At the DFT-PBEsol level, ordered SrSe0.8Te0.2 (I4/m) shows a bulk modulus of 43 GPa.